First-principles data

[PBE0-D3(BJ)/SMD//B3LYP-D4 with no outer waters] reaction [Ce(H2O)8]³⁺ + C4H4O6²⁻ ⇌ [Ce(C4H4O6)(H2O)6]⁺ + 2 H2O in aqueous solution, ligand, in any protonation state: L-tartrate (remark: the same calculation in ωB97M-V/SMD missed its lab check; the method's mean absolute error on like measurements is 8.8 log units): log K for binding at 25 °C = 10.9
[ωB97M-V/SMD//B3LYP-D4 with 12 explicit outer waters] formation of [In(C7H6N2)(H2O)5]³⁺ from [In(H2O)6]³⁺ and C7H6N2 in water with loss of H2O, ligand, in any protonation state: benzimidazole (remark: this method missed its lab check; the method's mean absolute error on like measurements is 1.8 log units): log K for binding at 25 °C = 3.9, standard Gibbs free energy of reaction at 25 °C = -22.1 kJ/mol
[PBE0-D3(BJ)/SMD//B3LYP-D4 with no outer waters] aqueous reaction of [Ag(H2O)5]⁺ with C2H8N2 to form [Ag(C2H8N2)(H2O)2]⁺ and 3 H2O, ligand, in any protonation state: ethylenediamine (remark: the same calculation in ωB97M-V/SMD missed its lab check; the method's mean absolute error on like measurements is 8.8 log units; a structure keeps a stray imaginary mode): log K for binding at 25 °C = 10.3
[r2SCAN-D4/SMD//B3LYP-D4 with no outer waters] aqueous equilibrium [Au(H2O)2]⁺ + S2O3²⁻ ⇌ [Au(S2O3)(H2O)]⁻ + H2O, ligand, in any protonation state: thiosulfate (remark: the same calculation in ωB97M-V/SMD missed its lab check; the method's mean absolute error on like measurements is 8.8 log units): log K for binding at 25 °C = 29.4
[PBE0-D3(BJ)/SMD//B3LYP-D4 with 12 explicit outer waters] aqueous equilibrium [TaF6]⁻ + F⁻ ⇌ [TaF7]²⁻ (remark: the same calculation in ωB97M-V/SMD missed its lab check; the method's mean absolute error on like measurements is 2.2 log units): log K for binding at 25 °C = -0.3
[r2SCAN-D4/SMD//B3LYP-D4 with 12 explicit outer waters] aqueous-phase reaction [Cd(H2O)7]²⁺ + C3H4N2 → [Cd(C3H4N2)(H2O)5]²⁺ + 2 H2O, ligand, in any protonation state: imidazole (remark: the same calculation in ωB97M-V/SMD missed its lab check; the method's mean absolute error on like measurements is 1.9 log units): log K for binding at 25 °C = 4.8
[LC-ωPBE-D3(BJ)/SMD//B3LYP-D4 with no outer waters] complex formation equilibrium [La(H2O)9]³⁺ + NH3 ⇄ [La(NH3)(H2O)7]³⁺ + 2 H2O in aqueous medium (remark: the same calculation in ωB97M-V/SMD missed its lab check; the method's mean absolute error on like measurements is 8.8 log units): log K for binding at 25 °C = 1.2
[LC-ωPBE-D3(BJ)/SMD//B3LYP-D4 with no outer waters] ligand exchange reaction [Ni(H2O)6]²⁺ + C2H3N3 → [Ni(C2H3N3)(H2O)5]²⁺ + H2O in water, ligand, in any protonation state: 1,2,4-triazole (remark: the same calculation in ωB97M-V/SMD missed its lab check; the method's mean absolute error on like measurements is 8.8 log units): log K for binding at 25 °C = 3.0
[ωB97M-V/SMD//B3LYP-D4 with no outer waters] the aqueous equilibrium [PdCl(H2O)3]⁺ + Cl⁻ ⇌ [PdCl2(H2O)2] + H2O (remark: this method missed its lab check; the method's mean absolute error on like measurements is 8.1 log units): log K for binding at 25 °C = 13.6, standard Gibbs free energy of reaction at 25 °C = -77.7 kJ/mol
[ωB97M-V/SMD//B3LYP-D4 with no outer waters] the aqueous equilibrium [Ru(H2O)6]³⁺ + C3H5NO2S²⁻ ⇌ [Ru(C3H5NO2S)(H2O)3]⁺ + 3 H2O, ligand, in any protonation state: L-cysteinate (remark: this method missed its lab check; the method's mean absolute error on like measurements is 8.1 log units): log K for binding at 25 °C = 60.3, standard Gibbs free energy of reaction at 25 °C = -344.5 kJ/mol
[PBE0-D3(BJ)/SMD//B3LYP-D4 with 12 explicit outer waters] reaction of [Cr(H2O)6]³⁺ with C3H3N2⁻ in water to give [Cr(C3H4N2)(OH)(H2O)4]²⁺ and H2O, ligand, in any protonation state: imidazole (remark: the same calculation in ωB97M-V/SMD missed its lab check; the method's mean absolute error on like measurements is 2.2 log units): log K for binding at 25 °C = 16.1
[ωB97M-V/C-PCM//B3LYP-D4 with no outer waters] complexation equilibrium [Cu(C6H4O2)(H2O)2](aq) + C6H4O2²⁻(aq) ⇌ [Cu(C6H4O2)2]²⁻(aq) + 2 H2O, ligand, in any protonation state: catecholate (remark: the same calculation in ωB97M-V/SMD missed its lab check; a ligand is largely a radical, so the oxidation state is only formal): log K for binding at 25 °C = 32.5